Calculated properties

crystal; theory; remark; result
KCl (001) covered by Rh (111); r²SCAN+rVV10; this method failed a lab check: a work of adhesion's change between two substrates; "ideal work of separation 0.52 J m-2; adhesion work (no more than twice the surface energy of the metal) 0.52 J m-2; contact angle 143 °"
tetragonal Ba2OTe (001)/cubic Ar (100) interface; r²SCAN+rVV10 with HSE06 band edges; -; "valence-band edge of Ba2OTe above that of Ar 6.67 eV; conduction-band edge of Ba2OTe above that of Ar -1.33 eV"
ScB2 on top of AlGaN2 (10-10); r²SCAN with HSE06 band edges; this method failed its lab check; "Schottky barrier height for electrons 1.67 eV; Schottky barrier height for holes 2.51 eV"
tetragonal Ta2Se (001)/SiC (110) (F-43m); r²SCAN+rVV10; -; "minimum interfacial distance 3.00 Å; dipole potential step across the interface -1.18 eV"
Pm-3m ZrIr3(100) on I4/mmm Ca4P2O(001); r²SCAN+rVV10; -; "minimum interfacial distance 2.46 Å; dipole potential step across the interface 2.98 eV"
NaCl (110) covered by TiN (001); r²SCAN+rVV10; -; interfacial separation 2.87 Å
cubic TiW (100) [bcc (100)]/cubic ScN (100) stack; r²SCAN+rVV10 with HSE06 band edges; this method failed a lab check: a barrier's change between two metals on one substrate; "Schottky barrier height for electrons 0.02 eV; Schottky barrier height for holes 0.90 eV"
tetragonal TiAl (101)/cubic ZrO2 (111); r²SCAN+rVV10; -; "minimum interfacial distance 1.86 Å; dipole potential step across the interface 0.80 eV"
TaN (10-11) (P-62m)/Ruddlesden-Popper Ca3Ti2O7 (100); r²SCAN+rVV10; this method failed a lab check: work of separation; ideal work of separation 1.70 J m-2
α-CdP2 (010)/tetragonal ZnP2 (001); r²SCAN+rVV10; -; "ideal work of separation 0.74 J m-2; minimum interfacial distance 2.36 Å; dipole potential step across the interface -0.05 eV"
Ti2N (111) covered by AgMg (110); r²SCAN+rVV10; -; "ideal work of separation 2.19 J m-2; adhesion work (no more than twice the surface energy of the metal) 2.18 J m-2; contact angle 0 °; interfacial separation 2.20 Å"
Ti-terminated PbTiO3 (100) covered by TiN (001); r²SCAN+rVV10; this method failed its lab check; "ideal work of separation 1.91 J m-2; adhesion work (no more than twice the surface energy of the metal) 1.91 J m-2; contact angle 86 °"
cubic GaAs (110)/hexagonal GdInO3 (11-20); r²SCAN+rVV10; -; "ideal work of separation 0.98 J m-2; minimum interfacial distance 1.90 Å; dipole potential step across the interface 0.85 eV"
Mo(110) on InTaO4(−111) (wolframite structure); r²SCAN+rVV10; -; interfacial separation 1.31 Å
Fm-3m ZrN(100) on I41/amd Mo2N(001); r²SCAN+rVV10; -; "ideal work of separation 2.33 J m-2; minimum interfacial distance 2.32 Å; contact potential difference V_CPD -1.62 eV"
tetragonal Cu2ZnGeSe4 (001)/cubic SrN2O6 (100) interface; r²SCAN+rVV10 with HSE06 band edges; -; "valence-band edge of Cu2ZnGeSe4 above that of SrN2O6 4.70 eV; conduction-band edge of Cu2ZnGeSe4 above that of SrN2O6 -0.28 eV"